| Formula | Case | Functional | Mean q_B(Hf) [e] | Mean q_B(O) [e] |
|---|---|---|---|---|
| HfO₂, o-phase, Pbca, antipolar | film constrained in plane to the (101) net of the polar phase, biaxially strained by -3%, in its own energetically favored orientation | r²SCAN+rVV10 | 2.72 | -1.36 |